Calculated properties

Crystal & Space group & Case & Functional & Remark & Result \\
\hline
Bi2Ge3O9 & P63/m & Re on the Bi site, on 1 of 4 sublattice sites & DFT (r2SCAN) & - & calculated ε(lowest unoccupied) − ε(highest occupied) 1.120 eV \\
Ba2Ag2AsSb & P-6m2 & - & DFT-LDA & - & calculated ε(lowest unoccupied) − ε(highest occupied) 0.000 eV \\
Cl6KNaOs & P312 & Zn on the Na site, on 1 of 6 sublattice sites & CAM-B3LYP & - & calculated ε(lowest unoccupied) − ε(highest occupied) 1.798 eV; total magnetic moment per cell 11 μB; maximum local spin moment 1.657 μB \\
Sn2GeSi11 & Cm & neutral Si vacancy (site 7 of 11), 42-atom cell & hybrid DFT (HSE06) & - & calculated ε(lowest unoccupied) − ε(highest occupied) 0.000 eV \\
TaNb3P4 & P1 & neutral P vacancy (site 4 of 5), 32-atom cell & DFT (PBEsol) & - & calculated ε(lowest unoccupied) − ε(highest occupied) 0.000 eV \\
ordered In0.875Ga0.125As0.625Sb0.375 & R3m & neutral interstitial As, 48-site supercell & hybrid DFT (HSE06) & - & calculated ε(lowest unoccupied) − ε(highest occupied) 0.000 eV \\
ordered InP0.125As0.875 & Pmm2 & Si on the As site (site 5 of 5), on 1 of 14 sublattice sites & DFT (r2SCAN) & - & calculated ε(lowest unoccupied) − ε(highest occupied) 0.000 eV \\
ZnSnSb2 & I-42d & Y substituting for Sn, 12.5% Y & DFT (PBEsol) & - & calculated ε(lowest unoccupied) − ε(highest occupied) 0.000 eV \\
ordered AlP0.4As0.4Sb0.2 & Cm & Sn on the Al site (next to 1 As and 3 P), on 1 of 15 sublattice sites & HSEsol & - & calculated ε(lowest unoccupied) − ε(highest occupied) 0.000 eV; maximum local spin moment 0.161 μB \\
arsenopyrite-type P2Rh & - & Ni on the Rh site, on 1 of 12 sublattice sites & hybrid DFT (HSE06) & - & calculated ε(lowest unoccupied) − ε(highest occupied) 0.000 eV \\
ordered Ga0.5Al0.5P & Pmm2 & neutral P on the Al site (site 1 of 2), 48-site supercell & B3LYP & - & calculated ε(lowest unoccupied) − ε(highest occupied) 1.171 eV \\
ordered InP0.5As0.25Sb0.25 & Pmm2 & Bi on the P site (site 3 of 3), on 1 of 8 sublattice sites & DFT (r2SCAN) & - & calculated ε(lowest unoccupied) − ε(highest occupied) 0.000 eV \\
NiTa2O6 & P42/mnm & Ge substituting for Ni, 1 in 4 & hybrid DFT (HSE06) & - & calculated ε(lowest unoccupied) − ε(highest occupied) 1.728 eV; total magnetic moment per cell 6 μB; maximum local spin moment 1.760 μB \\
ordered Ga0.5Al0.5As0.25Sb0.75 & Cm & neutral interstitial Ga, 48-site supercell & hybrid DFT (HSE06) & - & calculated ε(lowest unoccupied) − ε(highest occupied) 0.000 eV \\
AgBGeO4 & I-4 & Zn on the B site, on 1 of 4 sublattice sites & DD-r2SCANH & - & calculated ε(lowest unoccupied) − ε(highest occupied) 0.000 eV; total magnetic moment per cell 1 μB; maximum local spin moment 0.130 μB \\
CrF6Mg & R-3 & - & hybrid DFT (HSE06) & - & calculated ε(lowest unoccupied) − ε(highest occupied) 3.096 eV; maximum local spin moment 1.730 μB \\
Cd3Sb3Tl2 & P-1 & Al on the Cd site (3-fold site), on 1 of 12 sublattice sites & DFT (PBEsol) & - & calculated ε(lowest unoccupied) − ε(highest occupied) 0.000 eV \\
AlCl4Cs & Pnma & neutral vacancy on the Cl sublattice (site 1 of 3), 24-site supercell & DD-RSH-CAM & - & calculated ε(lowest unoccupied) − ε(highest occupied) 4.552 eV; total magnetic moment per cell 1 μB; maximum local spin moment 0.251 μB \\
Ge2La6Se3Si & P-1 & Sn on the Ge site, on 1 of 6 sublattice sites & r2SCAN+rVV10 & - & calculated ε(lowest unoccupied) − ε(highest occupied) 0.000 eV \\
ordered In0.5Ga0.5P0.5Sb0.5 & P3m1 & Si on the P site, on 1 of 9 sublattice sites & DFT (PBEsol) & - & calculated ε(lowest unoccupied) − ε(highest occupied) 0.000 eV \\
MnWO4 & Cmcm & neutral Mn vacancy, 36-atom cell & DSH & not the ground state; doubtful: the k-mesh, or the interpolation on it, may be too coarse & calculated ε(lowest unoccupied) − ε(highest occupied) 0.674 eV \\
Br2Cl4PdTl2 & I4/mmm & Al on the Tl site, on 1 of 8 sublattice sites & DD-r2SCANH & - & calculated ε(lowest unoccupied) − ε(highest occupied) 1.210 eV \\
PbC2N2S2 & C2/c & neutral N-on-S antisite, 28-atom cell & HISS & - & calculated ε(lowest unoccupied) − ε(highest occupied) 2.208 eV; total magnetic moment per cell 1 μB; maximum local spin moment 0.301 μB \\
AuCl4Rb & C2/c & Pt on the Au site, on 1 of 6 sublattice sites & DFT (PBEsol) & - & calculated ε(lowest unoccupied) − ε(highest occupied) 0.000 eV \\
ordered Sn0.5Ge0.5Sb2Te4 & Pm & neutral Te on the Sb site (site 2 of 4), 28-site supercell & HSE06+D3(BJ) & - & calculated ε(lowest unoccupied) − ε(highest occupied) 0.000 eV \\
ordered MoS0.5SeTe0.5 & P3m1 & neutral vacancy on the Mo sublattice (next to 3 S and 3 Se), 24-site supercell & hybrid DFT (HSE06) & doubtful: the moment doesn't fit the electron count, so bands are partly filled on this k-mesh & calculated ε(lowest unoccupied) − ε(highest occupied) 0.000 eV; total magnetic moment per cell 1.5 μB; maximum local spin moment 0.396 μB \\
CuIn5S4Se4 & P-42m & neutral In vacancy (next to 4 Se), 28-atom cell & hybrid DFT (HSE06) & - & calculated ε(lowest unoccupied) − ε(highest occupied) 0.589 eV; total magnetic moment per cell 3 μB; maximum local spin moment 0.547 μB \\
InGa6P3Sb4 & Cm & neutral P-on-Ga antisite (site 3 of 6), 42-atom cell & DFT (PBEsol) & doubtful: the moment doesn't fit the electron count, so bands are partly filled on this k-mesh & calculated ε(lowest unoccupied) − ε(highest occupied) 0.000 eV \\
SiGe & Amm2 & Sb substituting for Si (next to 3 Ge and 1 Si), under +1.5% of biaxial strain in the (10-10) plane, 6.25% Sb & GFN1-xTB (tight binding) & - & calculated ε(lowest unoccupied) − ε(highest occupied) 0.000 eV \\
BFS & Amm2 & Cl on the S site, on 1 of 8 sublattice sites & HSE06+D3(BJ) & - & calculated ε(lowest unoccupied) − ε(highest occupied) 0.000 eV \\
Ge6SSe4Te & P1 & neutral vacancy on the Se sublattice (site 2 of 4), 24-site supercell & DFT (PBEsol) & - & calculated ε(lowest unoccupied) − ε(highest occupied) 0.000 eV \\
α-Cu3O8V2 & P-1 & Ru on the Cu site (5-fold site), on 1 of 6 sublattice sites & hybrid DFT (HSE06) & - & calculated ε(lowest unoccupied) − ε(highest occupied) 1.196 eV; total magnetic moment per cell 5 μB; maximum local spin moment 0.857 μB \\